{"compound": "hexagonal CSi", "space_group": "P63mc, #186", "system": "double-layer Shockley stacking fault (6,2) on the (0001) basal plane, 4H polytype, Zhdanov notation read towards the Si face, free-electron concentration n = 2×10²⁰ cm⁻³", "method": "HSE06 on r2SCAN geometries", "remark": "not checked against measurements", "fault energy [mJ/m²]": -65.0}
{"compound": "ISF on (111) in a chemically disordered fcc Au0.917Pd0.083 alloy", "system": "without solute segregation", "method": "r²SCAN", "remark": "this method missed its lab check", "fault energy [mJ/m²]": 48.6}